At the rev-vdW-DF2 level, the reaction CH2CHCHCH2* → CH2CHCCH2* + H* on Rh(111) shows a C-H bond length in the transition state (breaking bond) of 1.61 angstrom, an imaginary frequency of the transition state (magnitude, rigid slab) of 767 1/cm, a net atomic Bader charges summed over the adsorbate in the transition state of -0.23 e and a zero-point energy correction to the forward activation energy of -0.18 eV.
At the rev-vdW-DF2 level, the reaction CH3N* → CH2N* + H* on Si-terminated tetragonal WSi2(112) (remark: the surface itself rearranges) shows a C-H bond length in the transition state (breaking bond) of 1.76 angstrom, an imaginary frequency of the transition state (magnitude, rigid slab) of 765 1/cm, a net atomic Bader charges summed over the adsorbate in the transition state of -1.61 e and a zero-point energy correction to the forward activation energy of -0.18 eV.
According to rev-vdW-DF2, the reaction C5H6* → C5H5* + H* on the Mo(110) surface has a C-H bond length in the transition state (breaking bond) of 1.48 angstrom, an imaginary frequency of the transition state (magnitude, rigid slab) of 920 1/cm, a net atomic Bader charges summed over the adsorbate in the transition state of -1.16 e and a zero-point energy correction to the forward activation energy of -0.16 eV.
At the rev-vdW-DF2 level, the reaction Ni(Me-amd)2* → Ni(CH3NC(CH2)NCH3)(Me-amd)* + H* on Si-terminated NiSi2(111) (Me-amd: N,N'-dimethylacetamidinate) shows a C-H bond length in the transition state (breaking bond) of 1.52 angstrom, an imaginary frequency of the transition state (magnitude, rigid slab) of 998 1/cm, a net atomic Bader charges summed over the adsorbate in the transition state of -1.89 e and a zero-point energy correction to the forward activation energy of -0.17 eV.
At the rev-vdW-DF2 level, the bond scission of adsorbed CHC that gives C2* and H* on iridium (111) shows a C-H bond length in the transition state (breaking bond) of 1.53 angstrom, an imaginary frequency of the transition state (magnitude, rigid slab) of 1081 1/cm, a net atomic Bader charges summed over the adsorbate in the transition state of -0.62 e and a zero-point energy correction to the forward activation energy of -0.16 eV.
According to rev-vdW-DF2, the reaction CHCHCCHCH* → CHCHCCHC* + H* on Ni(111) has a C-H bond length in the transition state (breaking bond) of 1.79 angstrom, an imaginary frequency of the transition state (magnitude, rigid slab) of 703 1/cm, a net atomic Bader charges summed over the adsorbate in the transition state of -1.04 e and a zero-point energy correction to the forward activation energy of -0.13 eV.
According to rev-vdW-DF2, the reaction CH3CH* → CH2CH* + H* on Si-terminated TaSi2(10-12) has a C-H bond length in the transition state (breaking bond) of 1.58 angstrom, an imaginary frequency of the transition state (magnitude, rigid slab) of 753 1/cm, a net atomic Bader charges summed over the adsorbate in the transition state of -1.14 e and a zero-point energy correction to the forward activation energy of -0.12 eV.
According to rev-vdW-DF2, CHC(ads) → C2(ads) + H(ads) on ε-TaN(10-11) (N termination) has a C-H bond length in the transition state (breaking bond) of 1.67 angstrom, an imaginary frequency of the transition state (magnitude, rigid slab) of 897 1/cm, a net atomic Bader charges summed over the adsorbate in the transition state of -1.62 e and a zero-point energy correction to the forward activation energy of -0.13 eV.
According to rev-vdW-DF2, the reaction Co(Cp)* → Co(cyclo[CCHCHCHCH])* + H* on Si-terminated CoSi2(111) has a C-H bond length in the transition state (breaking bond) of 1.62 angstrom, an imaginary frequency of the transition state (magnitude, rigid slab) of 1483 1/cm, a net atomic Bader charges summed over the adsorbate in the transition state of -0.34 e and a zero-point energy correction to the forward activation energy of -0.19 eV.
According to rev-vdW-DF2, the reaction CH4* → CH3* + H* on Al-terminated RuAl(100) precovered with 5.6 CH3 per nm² (cell cross-section 1.07 nm^2) has a C-H bond length in the transition state (breaking bond) of 1.54 angstrom, an imaginary frequency of the transition state (magnitude, rigid slab) of 1394 1/cm, a net atomic Bader charges summed over the adsorbate in the transition state of -0.54 e and a zero-point energy correction to the forward activation energy of -0.14 eV.
According to rev-vdW-DF2, the decomposition CH<sub>3</sub>CHCHC* → CH<sub>2</sub>CHCHC* + H* over Al-terminated γ-TiAl(110) has a C-H bond length in the transition state (breaking bond) of 1.55 angstrom, an imaginary frequency of the transition state (magnitude, rigid slab) of 1306 1/cm, a net atomic Bader charges summed over the adsorbate in the transition state of -2.46 e and a zero-point energy correction to the forward activation energy of -0.18 eV.
At the rev-vdW-DF2 level, the reaction cymene* + O* → cyclo[C(CH(CH3)2)CHCHC(CH2)CHCH]* + OH* on Ru(0001) (cymene: p-cymene) shows a C-H bond length in the transition state (breaking bond) of 1.46 angstrom, a d(H–O) at the transition state for the incipient bond of 1.39 angstrom, an imaginary frequency of the transition state (magnitude, rigid slab) of 1428 1/cm, a net atomic Bader charges summed over the adsorbate in the transition state of -1.08 e and a zero-point energy correction to the forward activation energy of -0.17 eV.